First-principles data

Q: What does r2SCAN+rVV10 give for C8H34Al2N6O16P4 in P-1, no. 2?
A: The ⟨q_Bader⟩(N) is -1.20 e, the ⟨q_Bader⟩(H) is 0.30 e, the ⟨q_Bader⟩(Al) is 2.59 e, the ⟨q_Bader⟩(C) is 0.23 e, the ⟨q_Bader⟩(P) is 3.89 e and the ⟨q_Bader⟩(O) is -1.60 e.

Q: What does DFT-r2SCAN give for Cu5Zn4Ga in P4/mmm, no. 123?
A: The ⟨q_Bader⟩(Cu) is -0.17 e, the ⟨q_Bader⟩(Zn) is 0.18 e and the ⟨q_Bader⟩(Ga) is 0.15 e.

Task: estimate the DFT-r2SCAN result for Rb2W2O7 in P21/c, no. 14.
Answer: ⟨q_Bader⟩(Rb) 0.89 e, ⟨q_Bader⟩(W) 3.10 e and ⟨q_Bader⟩(O) -1.14 e

Task: estimate the DFT-r2SCAN result for Mg5Hf3 in P4/mmm, no. 123.
Answer: ⟨q_Bader⟩(Mg) 0.29 e and ⟨q_Bader⟩(Hf) -0.48 e